{"compound": "AuZnGa intermetallic", "space_group": "F-43m, No. 216", "method": "DFT-r2SCAN", "volume per atom [Å³/atom]": 18.4}
{"compound": "LaC2IO6", "space_group": "C2/c, No. 15", "method": "r2SCAN+rVV10", "bulk elastic modulus [GPa]": 70}
{"compound": "Sc8CoNi2", "space_group": "C2/m", "method": "DFT-r2SCAN", "crystal elongation from the Wulff construction": 1.05, "flatness of the equilibrium crystal shape": 1.01, "percentage area of the main crystallographic form in the equilibrium habit [%]": 21, "mean specific surface energy of the Wulff polyhedron [J m⁻²]": 1.393, "E_f of a 5 nm nanoparticle [eV per atom]": -0.026, "Wulff crystal sphericity": 0.95}
{"compound": "titanium telluride Ti3Te2", "space_group": "I4/mmm, No. 139", "method": "vdW-DF3-opt2", "volume per atom [Å³/atom]": 21.5}
{"compound": "praseodymium cobalt nitride Pr2CoN3", "space_group": "Immm, No. 71", "method": "r2SCAN+rVV10", "remark": "4f moments left out", "maximum local magnetic moment [μB]": 1.48, "net magnetization [T]": 0.29, "absolute spin polarisation at the Fermi level [%]": 71, "E(lowest non-FM order) − E(FM) [meV per magnetic atom]": 11}
{"compound": "triple perovskite Ba3NiNb2O9", "method": "DFT-HSE06", "theoretical smallest direct band-gap energy Eg,dir [eV]": 4.47}
{"compound": "lithium nickel silicide Li2NiSi", "space_group": "F-43m, No. 216", "system": "(1 1 1)-oriented surface, non-spin-polarized", "method": "DFT-r2SCAN", "surface energy σ [J m⁻²]": 0.79}
{"compound": "titanium iron antimonide TiFeSb", "space_group": "F-43m, No. 216", "system": "non-spin-polarized", "method": "DFT-r2SCAN", "volume per atom [Å³/atom]": 17.0}
{"compound": "LaCo8Si5", "space_group": "Cm", "system": "no spin", "method": "DFT-r2SCAN", "density [g/cm3]": 7.36, "cohesive energy Ec [eV per atom]": 5.02, "N(EF) [per eV per atom]": 0.825}
{"compound": "La2Cu(SeO3)4", "space_group": "P21/c", "method": "DFT-r2SCAN", "E_form [eV per atom]": -1.74}
{"compound": "niobium sulfide NbS5", "space_group": "Cmcm, No. 63", "method": "r2SCAN+rVV10", "volume per atom [Å³/atom]": 21.1}
{"compound": "Cs2TiGe3O9", "space_group": "P63/m, No. 176", "method": "DFT-r2SCAN", "bulk elastic modulus [GPa]": 71}
{"compound": "zirconium tin oxide Zr3SnO8", "space_group": "P-43m, No. 215", "method": "r2SCAN, harmonic", "lowest zone-centre optical mode frequency calculated with r2SCAN (negative if imaginary) [cm⁻¹]": 117, "largest vibrational wavenumber at the Brillouin-zone centre (r2SCAN, LO shift omitted) [cm⁻¹]": 726, "minimum r2SCAN phonon frequency at cell-doubling zone-boundary points (negative if imaginary) [cm⁻¹]": 61, "phonon ω_min (r2SCAN, negative if imaginary, else 0) [cm⁻¹]": 0, "highest frequency in the r²SCAN phonon dispersion [cm⁻¹]": 739, "mode-averaged phonon frequency ω_avg from the r2SCAN meta-GGA [cm⁻¹]": 371}
{"compound": "MgSnAsP", "space_group": "I212121", "system": "(012) surface", "method": "DFT-r2SCAN", "surface energy σ [J m⁻²]": 0.75}
{"compound": "zirconium cobalt germanide Zr2Co3Ge4", "space_group": "Cmce, No. 64", "method": "DFT-r2SCAN", "E_form [eV per atom]": -0.47}
{"compound": "Ti2WIn intermetallic", "space_group": "Fm-3m, No. 225", "system": "(1 1 1)-oriented surface", "method": "DFT-r2SCAN", "surface energy σ [J m⁻²]": 2.22}
{"compound": "NiGe(BO3)2", "space_group": "R-3, No. 148", "system": "neutral vacancy on the Ni sublattice, Ni-rich limit", "method": "r2SCAN+U", "formation energy E_f [eV]": 6.79}
{"compound": "ordered In0.875Ga0.125P", "space_group": "F-43m, No. 216", "method": "DD-RSH-CAM with spin-orbit coupling", "theoretical band gap [eV]": 1.42}
{"compound": "cesium sodium gallium phosphide Cs2NaGaP2", "space_group": "Ibam, No. 72", "method": "r2SCAN+rVV10", "theoretical smallest direct band-gap energy Eg,dir [eV]": 1.73}
{"compound": "eulytine (Bi4Si3O12)", "method": "a search for hops corrected in HSE06 (with a learned potential, which alone relaxed some or all structures)", "remark": "here with no correction for the supercell's size", "V_O hopping barrier E_mig for the easiest percolating pathway at the HSE06 level [eV]": 0.93}
{"compound": "ZrNb2Tc intermetallic", "space_group": "Immm, No. 71", "system": "(1 1 4)-oriented surface", "method": "DFT-r2SCAN", "surface energy σ [J m⁻²]": 2.54}
{"compound": "cubic CaZrO3", "method": "DFT-HSE06", "theoretical band gap [eV]": 4.88}
{"compound": "KOs2O6", "space_group": "P-1", "system": "(101) surface", "method": "r2SCAN+rVV10", "work function Φ [eV]": 4.51}
{"compound": "NiRh8 intermetallic", "space_group": "I4/mmm, No. 139", "method": "DFT-r2SCAN", "density [g/cm3]": 12.13, "energy above the convex hull of competing phases [meV atom⁻¹]": 32, "cohesive energy Ec [eV per atom]": 5.32, "N(EF) [per eV per atom]": 1.36}
{"compound": "τ-MnAl", "space_group": "P4/mmm", "system": "double counting: fixed, kelvin: 600, wavelength: 633", "method": "r2SCAN+DMFT at 600 K with a fixed double counting", "band gap in the paramagnetic state (DMFT optics) [eV]": 0.0, "reflectivity at 633 nm (DMFT) [%]": 52}
{"compound": "zirconium antimonide Zr3Sb", "space_group": "I-4, No. 82", "method": "DFT-r2SCAN", "volume per atom [Å³/atom]": 23.2}
{"compound": "titanium zinc oxide Ti3Zn2O", "space_group": "P4132, No. 213", "method": "DFT-PBEsol", "bulk elastic modulus [GPa]": 160}
{"compound": "grossite (CaAl4O7)", "observed": "density 2.91 g/cm³ (printed as relative density)", "method": "DFT-r2SCAN", "density [g/cm3]": 2.90, "energy above the convex hull of competing phases [meV atom⁻¹]": 3, "cohesive energy Ec [eV per atom]": 6.34}
{"compound": "NiSO4", "space_group": "Cmcm", "observed": "formation enthalpy -873.2 kJ/mol, or -1.508 eV/atom (orthorhombic, 298 K)", "method": "r2SCAN+U+rVV10", "E_form [eV per atom]": -1.51}
{"compound": "potassium yttrium silver sulfide KY2AgS4", "space_group": "Cmcm, No. 63", "method": "r2SCAN+rVV10", "theoretical band gap [eV]": 1.62}
{"compound": "Sc4ZrN5", "space_group": "I4/mmm", "system": "(110) surface", "method": "DFT-r2SCAN", "work function Φ [eV]": 2.37}
{"compound": "zirconium sulfide Zr5S2", "space_group": "C2/c, No. 15", "method": "DFT-r2SCAN", "E_form [eV per atom]": -1.01}